Compound	Symmetry	Case	Method	Remark	Result
Ta	Im-3m	step along [1-11] on the (110) surface, unreconstructed, one layer high, from the vicinal (6 5 -1) surface with terraces 14.7 Å wide	RPBE on rescaled PBEsol geometries	the same calculation in r2SCAN+rVV10 missed its lab check	step formation energy per period 454 meV; step formation energy per length 156.8 meV/Å
CoSi2	-	A step (close-packed, with a square microfacet) on the (111) surface, fluorite structure, unreconstructed, terrace ending in a whole Si-Co-Si layer, one layer high, from the vicinal (335) surface with terraces 11.9 Å wide, second lowest-energy edge termination in PBEsol at midway chemical potentials, whose least coordinated atom is Si with 5 neighbours, stoichiometric	PBEsol	the same calculation in r2SCAN+rVV10 missed its lab check	step formation energy per period 1210 meV; step formation energy per length 322.0 meV/Å
Al3Sc	-	non-close-packed step running along [11-2] on the (111) surface, L12 structure, unreconstructed, one layer high, from the vicinal (132) surface with terraces 5.8 Å wide, lowest-energy edge termination in PBEsol at midway chemical potentials, whose least coordinated atom is Sc with 6 neighbours, with 0.33 more Sc atoms per period than the crystal and its terraces would have	LDA on rescaled PBEsol geometries	the same calculation in r2SCAN+rVV10 missed its lab check	step formation energy per period (chemical potentials midway between the pure elements' limits) 1330 meV; step formation energy per length (chemical potentials midway between the pure elements' limits) 134.4 meV/Å; step formation energy per period (Al-rich, at pure Al's chemical potential) 1662 meV; step formation energy per period (Sc-rich, at pure Sc's chemical potential) 998 meV
AlNi	Pm-3m, no. 221	ledge along [001] on the (110)-oriented surface, unreconstructed single-layer step, vicinal (430) surface, terrace width 14.2 Å, most stable edge termination in PBEsol at mid-range chemical potentials, lowest-coordinated atom 8-fold Al, excess of 0.5 Al atoms per period relative to bulk plus terraces	RPBE on rescaled PBEsol geometries	the same calculation in r2SCAN+rVV10 missed its lab check	step formation energy per period (chemical potentials midway between the pure elements' limits) 307 meV; step formation energy per length (chemical potentials midway between the pure elements' limits) 105.2 meV/Å; step formation energy per period (Ni-rich, at pure Ni's chemical potential) 629 meV; step formation energy per period (Al-rich, at pure Al's chemical potential) -15 meV
AlRu	Pm-3m, no. 221	ledge along [001] on the (110)-oriented surface, 1 ML step without reconstruction, from vicinal (210) (w_terrace = 6.3 Å), 2nd most stable step-edge termination at mid-range μ in PBEsol, CN_min = 8 (Ru), ΔN_Al = −0.5 per period referenced to bulk and terraces	PBEsol	the same calculation in r2SCAN+rVV10 missed its lab check; the unreconstructed terrace may be unstable against steps	step formation energy per period (chemical potentials midway between the pure elements' limits) 1326 meV; step formation energy per length (chemical potentials midway between the pure elements' limits) 445.4 meV/Å; step formation energy per period (Ru-rich, at pure Ru's chemical potential) 1019 meV; step formation energy per period (Al-rich, at pure Al's chemical potential) 1633 meV
Si2W	-	ledge along [1-10] on the (110)-oriented surface, C11b structure, unreconstructed, one layer high, from the vicinal (3 3 -2) surface with terraces 11.7 Å wide, third lowest-energy edge termination in PBEsol at midway chemical potentials, whose least coordinated atom is W with 5 neighbours, with 1 fewer Si atom per period than the crystal and its terraces would have	RPBE on rescaled PBEsol geometries	the same calculation in r2SCAN+rVV10 missed its lab check; the unreconstructed terrace may be unstable against steps	step formation energy per period (chemical potentials midway between the pure elements' limits) 1510 meV; step formation energy per length (chemical potentials midway between the pure elements' limits) 329.4 meV/Å; step formation energy per period (W-rich, at pure W's chemical potential) 1279 meV; step formation energy per period (Si-rich, at pure Si's chemical potential) 1742 meV
NTi	Fm-3m, no. 225	close-packed ledge of type B (triangular microfacet) on the (111) surface, N-terminated,, one-layer step without reconstruction, taken from a (553) vicinal with 11.2 Å terraces, most stable PBEsol edge at the centre of the chemical potential window, lowest coordination at N (CN 3), 0.67 fewer N per period along the step than bulk and terraces account for	LDA on rescaled PBEsol geometries	the same calculation in r2SCAN+rVV10 missed its lab check; the unreconstructed terrace may be unstable against steps	step formation energy per period (chemical potentials midway between the pure elements' limits) -723 meV; step formation energy per length (chemical potentials midway between the pure elements' limits) -244.5 meV/Å; step formation energy per period (Ti-rich, at pure Ti's chemical potential) -2175 meV; step formation energy per period (N-rich, at pure N's chemical potential) 729 meV
Mo	Im-3m, no. 229	ledge along [1-11] on the (110)-oriented surface, vicinal model: unreconstructed (6 5 -1), single-height steps, terrace width = 14.1 Å	LDA on rescaled PBEsol geometries	the same calculation in r2SCAN+rVV10 missed its lab check	step formation energy per period 451 meV; step formation energy per length 167.1 meV/Å
Ru	P63/mmc, no. 194	ledge along [0001] on the (10-10)-oriented surface, one-layer step derived from non-reconstructed vicinal (4-1-30), 9.4 Å terraces capped by a narrowly spaced plane pair, second most energetically favorable edge termination at the PBEsol level, its lowest-coordination site being Ru with 5 nearest neighbors	RPBE on rescaled PBEsol geometries	the same calculation in r2SCAN+rVV10 missed its lab check	step formation energy per period 909 meV; step formation energy per length 211.5 meV/Å
Ag	Fm-3m	step along [1-10] on the (110) surface, unreconstructed, one layer high, from the vicinal (7 7 -1) surface with terraces 14.2 Å wide	LDA on rescaled PBEsol geometries	the same calculation in r2SCAN+rVV10 missed its lab check; not converged with the slab's thickness or the k-mesh; the unreconstructed terrace may be unstable against steps	step formation energy per period -20 meV; step formation energy per length -7.0 meV/Å
Ir	Fm-3m, no. 225	B-steps, running along a close-packed direction with triangular microfacets, on the (111) surface, vicinal model: unreconstructed (775), single-height steps, terrace width = 14.9 Å	r2SCAN+rVV10 on rescaled PBEsol geometries	this method missed its lab check	step formation energy per period 644 meV; step formation energy per length 236.9 meV/Å
MoSi2	-	ledge along [1-10] on the (110)-oriented surface, C11b structure, unreconstructed, one layer high, from the vicinal (1 1 -1) surface with terraces 7.8 Å wide, lowest-energy edge termination in PBEsol at midway chemical potentials, whose least coordinated atom is Si with 5 neighbours, with 1 more Si atom per period than the crystal and its terraces would have	r2SCAN+rVV10 on rescaled PBEsol geometries	this method missed its lab check; not converged with the slab's thickness or the k-mesh	step formation energy per period (chemical potentials midway between the pure elements' limits) 239 meV; step formation energy per length (chemical potentials midway between the pure elements' limits) 52.8 meV/Å; step formation energy per period (Mo-rich, at pure Mo's chemical potential) 606 meV; step formation energy per period (Si-rich, at pure Si's chemical potential) -128 meV
Cu	Fm-3m, no. 225	ledge along [1-12] on the (110)-oriented surface, vicinal model: unreconstructed (7 5 -1), single-height steps, terrace width = 6.2 Å	r2SCAN+rVV10 on rescaled PBEsol geometries	this method missed its lab check	step formation energy per period 186 meV; step formation energy per length 42.5 meV/Å
Rh	Fm-3m, no. 225	non-close-packed step running along [11-2] on the (111) surface, vicinal model: unreconstructed (243), single-height steps, terrace width = 8.0 Å	PBEsol	the same calculation in r2SCAN+rVV10 missed its lab check	step formation energy per period 1080 meV; step formation energy per length 233.6 meV/Å
Co	P63/mmc, no. 194	alternating A- and B-type close-packed steps on the (0001) surface, non-reconstructed (01-14) vicinal with single-height steps separating terraces of width 4.2 Å, per-step average over the alternating pair	r2SCAN+rVV10 on rescaled PBEsol geometries	this method missed its lab check	step formation energy per period 457 meV; step formation energy per length 185.3 meV/Å
NiSi2	-	A step (close-packed, with a square microfacet) on the (111) surface, fluorite structure, unreconstructed, terrace ending in a whole Si-Ni-Si layer, one layer high, from the vicinal (335) surface with terraces 12.1 Å wide, third lowest-energy edge termination in PBEsol at midway chemical potentials, whose least coordinated atom is Ni with 4 neighbours, with 1 fewer Si atom per period than the crystal and its terraces would have	PBEsol	the same calculation in r2SCAN+rVV10 missed its lab check	step formation energy per period (chemical potentials midway between the pure elements' limits) 1048 meV; step formation energy per length (chemical potentials midway between the pure elements' limits) 274.8 meV/Å; step formation energy per period (Ni-rich, at pure Ni's chemical potential) 710 meV; step formation energy per period (Si-rich, at pure Si's chemical potential) 1386 meV